vdW-DF-cx predicts that tetragonal GaIr3 (space group P4/mmm) has a volume of 14.1 Å³/atom. DFT-r2SCAN predicts that BaMgCdGe2 (space group F222) has a volume of 24.8 Å³/atom. DFT-PBEsol predicts that rhombohedral PdV2N (space group R3m) has a volume of 11.3 Å³/atom. PET-OMat-S+D3(BJ) (machine-learned potential) gives zinc-blende MgSe (-0.8% (001) biaxial strain) a volume of 25.8 Å³/atom. PET-OMat-S (machine-learned potential) gives tetragonal Cu2V3 (space group I4/mmm) a volume of 12.9 Å³/atom. LAK predicts that MgZrIrIn (space group F-43m) (-1.5% biaxial strain in the (001) plane) has a volume of 18.4 Å³/atom. DFT-PBEsol predicts that Fr6Se2IBr (space group P-6m2) (+1% biaxial strain in the (0001) plane) has a volume of 56.9 Å³/atom. PET-OMat-S (machine-learned potential) predicts that Fe7Ga (space group Fm-3m) has a volume of 12.0 Å³/atom. DFT-r2SCAN gives orthorhombic Al2RhRu2Ti (space group Cmmm) (ε_[010] = +2.4%, uniaxial) a volume of 13.8 Å³/atom. SCAN gives NbNi4Al5 (space group P4/mmm) a volume of 12.6 Å³/atom. DFT-r2SCAN predicts that tetragonal Pt3Sc2Ca (space group P4/mmm) has a volume of 18.8 Å³/atom. PET-OMAD-S (machine-learned potential) gives cubic K2CsAs (space group Fm-3m) a volume of 34.4 Å³/atom.